Calculated properties

* HfZrSn$_{2}$O$_{8}$ (P222): vdW-DF (remark: doubtful: the cell and its end members may not have kept one structure) energy of mixing from HfZr3O8 and HfSn3O8 in the P-42m structure 0.773 meV/atom